We ran r2SCAN on Al_Ga+F near the a-SiO$_2$/a-InGaZnO$_4$ interface (model 2) (at a depth of 4.1 Å in amorphous InGaZnO$_4$ from interface 1) (remark: one site in one model; includes a wider rearrangement of the stack; not checked against measurements) and found that its ΔE$_{pass}$ relative to F$_2$ molecules, E$_F$ at mid-gap of a-InGaZnO$_4$ (negative = exothermic) is -2.01 eV and its E$_{reaction}$ (passivation by HF, −1/2 H$_2$) at E$_F$ = E$_{midgap}$ of a-InGaZnO$_4$, negative for exothermic is 0.81 eV.